When the band of the antisymmetric deformation of GeH3 bonded to Si (2 modes per cell) at the reacting site before the step GeH3* → GeH* + H2(g) (at two bonded surface atoms (Si-GeH3 and Si-H)) on (110)-oriented silicon with hydrogen surface termination outside the reaction site (supercell cross-section 1.3 nm²) is calculated with DFT (PBEsol), the intensity-weighted average harmonic wavenumber is 837 cm⁻¹.
When the band of the Si-N stretch of NH2 bonded to Si (mixed with the motion of the slab's own bonds; rock of NH2 bonded to Si; 2 modes per cell) at the reacting site before the step N-H* + HfCl4 → N-HfCl3* + HCl on (101)-oriented alpha-cristobalite SiO$_{2}$ with 4.9 surface NH$_{2}$ sites per nm² (supercell cross-section 1.6 nm²) is calculated with rev-vdW-DF2 (remark: such values missed their lab check in r2SCAN+rVV10; one of several forms of this termination), the intensity-weighted average harmonic wavenumber is 869 cm⁻¹.